Simulation summary

With HSEsol, we obtain for a (110) film of La$_{2}$AuGe (about 10 Å thick (on the ordered crystal's own axes), with Lu for the outermost La) an electron work function of 3.72 eV.

Calculations on a sheet of HfTiSSe$_{3}$ (space group Pm) (1 layer) with HISS+SOC yield a theoretical lowest direct bandgap of 0.915 eV.